Crystal	Space group	Case	Theory	Remark	Result
wurtzite GaN	-	scandium–nitrogen defect pair (Sc_Ga–Nᵢ), charge 0, spin 1/2, about C1 symmetry, nucleus: N with 1 N at 1.34 Å, 2 Ga at 1.92 to 1.95 Å and 1 Sc at 2.16 Å, part of the defect, 1.34 Å from the atom with the most spin	DD-PBE0 on HSE06 geometries	-	a_iso(¹⁴N) 4.28 MHz; ¹⁴N dipolar HFCC A_dip (A∥ = A_iso + 2A_dip) 12.6 MHz; ¹⁴N nuclear quadrupole coupling constant -3.79 MHz; local spin population from Voronoi analysis 0.220 electrons
wurtzite AlN	P63mc	Mg on Al's site next to Zn on Al's site, charge +1, spin 3/2, about C1 symmetry, nucleus: N with 3 Al at 1.91 Å and 1 Mg at 2.25 Å, with the most spin	r2SCAN on HSE06 geometries	the ground state is unsure; in a test radical the isotropic part was over 25% off the all-electron value	a_iso(¹⁴N) 9.96 MHz; ¹⁴N dipolar HFCC A_dip (A∥ = A_iso + 2A_dip) 8.56 MHz